r²SCAN run on CuSr₂ (Fm3̄m, cubic) finished: Fermi velocity averaged over the Fermi surface = 3.666 10⁵ m/s, Drude ħω_p (rms average over x, y and z) = 3.528 eV, (ρλ)_avg over directions = 17.27 10⁻¹⁶ Ω m²
MS1 run on Ge₃LaMg₄ (P4/mmm, tetragonal), using the SrMg₄Ge₃ cell parameters finished: electronic DOS in a window of about ±0.2 eV centered on the Fermi energy = 0.311 states/eV per atom
PET-OMat-S (machine-learned potential) run on As₂Ga₃N (I4̄m2, tetragonal), under biaxial strain of +1% in the (001) plane finished: volume per atom = 19 Å3/atom
GGA-PBEsol run on ordered MgScMo₀.₅W₀.₅O₄ (C2/m, monoclinic), -0.75% uniaxial deformation along [010] (remark: not the ground state; without LO-TO splitting) finished: highest phonon wavenumber at q = 0 (without LO–TO splitting) = 663 cm-1